Computed values

Gd2O2Te [I4/mmm], temperature: 300
functional: Boltzmann equation in r²SCAN
mode-averaged phonon linewidth normalized by frequency at room temperature with the r2SCAN meta-GGA: 2.1 %
wave-like tunneling fraction of the lattice thermal conductivity at room temperature from the Boltzmann transport equation with r2SCAN: 2.90 %

Ta2O5 [C2/c], temperature: 300
functional: Boltzmann equation in r²SCAN
mode-averaged phonon linewidth normalized by frequency at room temperature with the r2SCAN meta-GGA: 3.1 %
wave-like tunneling fraction of the lattice thermal conductivity at room temperature from the Boltzmann transport equation with r2SCAN: 10.56 %

TaIrCsO6 [Imma], temperature: 300
functional: Boltzmann equation in r²SCAN
mode-averaged phonon linewidth normalized by frequency at room temperature with the r2SCAN meta-GGA: 2.1 %
wave-like tunneling fraction of the lattice thermal conductivity at room temperature from the Boltzmann transport equation with r2SCAN: 9.02 %

Al2Au2SrBa2O5 [P1]
functional: Boltzmann equation in r²SCAN
mode-averaged phonon linewidth normalized by frequency at room temperature with the r2SCAN meta-GGA: 8.2 %

FeCuSeS [Pmm2], temperature: 300
functional: Boltzmann equation in r²SCAN
mode-averaged phonon linewidth normalized by frequency at room temperature with the r2SCAN meta-GGA: 2.1 %
wave-like tunneling fraction of the lattice thermal conductivity at room temperature from the Boltzmann transport equation with r2SCAN: 1.00 %

Cs2LiTaO4 [Cmc21], temperature: 300
functional: Boltzmann equation in r²SCAN
mode-averaged phonon linewidth normalized by frequency at room temperature with the r2SCAN meta-GGA: 14.2 %

Zr3N4 [R-3m], temperature: 300
functional: Boltzmann equation in r²SCAN
mode-averaged phonon linewidth normalized by frequency at room temperature with the r2SCAN meta-GGA: 15.1 %

Cu5Be2Si2BS10 [I-4], temperature: 300
functional: Boltzmann equation in r²SCAN
mode-averaged phonon linewidth normalized by frequency at room temperature with the r2SCAN meta-GGA: 2.2 %

Dy6ReO12 [P21/c], temperature: 300
functional: Boltzmann equation in r²SCAN
mode-averaged phonon linewidth normalized by frequency at room temperature with the r2SCAN meta-GGA: 3.9 %
wave-like tunneling fraction of the lattice thermal conductivity at room temperature from the Boltzmann transport equation with r2SCAN: 50.03 %

Al10NiMgTl2F36 [P-1], temperature: 300
functional: Boltzmann equation in r²SCAN
mode-averaged phonon linewidth normalized by frequency at room temperature with the r2SCAN meta-GGA: 2.3 %
wave-like tunneling fraction of the lattice thermal conductivity at room temperature from the Boltzmann transport equation with r2SCAN: 36.98 %

VLiSe2 [P6_3/mmc], temperature: 300
functional: Boltzmann equation in r²SCAN
mode-averaged phonon linewidth normalized by frequency at room temperature with the r2SCAN meta-GGA: 2.5 %
wave-like tunneling fraction of the lattice thermal conductivity at room temperature from the Boltzmann transport equation with r2SCAN: 1.65 %

Mg2Eu3Sr3Si4O16 [P2/c], temperature: 300
functional: Boltzmann equation in r²SCAN
mode-averaged phonon linewidth normalized by frequency at room temperature with the r2SCAN meta-GGA: 4.2 %
wave-like tunneling fraction of the lattice thermal conductivity at room temperature from the Boltzmann transport equation with r2SCAN: 46.41 %

Nb3Ta3Bi2S12 [P321], temperature: 300
functional: Boltzmann equation in r²SCAN
mode-averaged phonon linewidth normalized by frequency at room temperature with the r2SCAN meta-GGA: 0.6 %
wave-like tunneling fraction of the lattice thermal conductivity at room temperature from the Boltzmann transport equation with r2SCAN: 3.44 %

ReHo6O12 [P2_1/c], temperature: 300
functional: Boltzmann equation in r²SCAN
mode-averaged phonon linewidth normalized by frequency at room temperature with the r2SCAN meta-GGA: 3.9 %
wave-like tunneling fraction of the lattice thermal conductivity at room temperature from the Boltzmann transport equation with r2SCAN: 50.13 %

Sr2AgSc2Ge2VO12 [I4_1/acd], temperature: 300
functional: Boltzmann equation in r²SCAN
mode-averaged phonon linewidth normalized by frequency at room temperature with the r2SCAN meta-GGA: 2.8 %
wave-like tunneling fraction of the lattice thermal conductivity at room temperature from the Boltzmann transport equation with r2SCAN: 41.90 %

W3Y2O12 [R-3c], temperature: 300
functional: Boltzmann equation in r²SCAN
mode-averaged phonon linewidth normalized by frequency at room temperature with the r2SCAN meta-GGA: 35.2 %

TaAlPb2O6 [Fm-3m], temperature: 300
functional: Boltzmann equation in r²SCAN
mode-averaged phonon linewidth normalized by frequency at room temperature with the r2SCAN meta-GGA: 11.2 %

Nb2Ta2Ca3O8F2 [P2_1/m], temperature: 300
functional: Boltzmann equation in r²SCAN
mode-averaged phonon linewidth normalized by frequency at room temperature with the r2SCAN meta-GGA: 0.8 %
wave-like tunneling fraction of the lattice thermal conductivity at room temperature from the Boltzmann transport equation with r2SCAN: 7.37 %